Calculated properties

r2SCAN meta-GGA predicts that the (100) surface of Ti3Zn2Ga [Cmmm] (7.9 Å film) has a surface energy of 1.83 J/m2.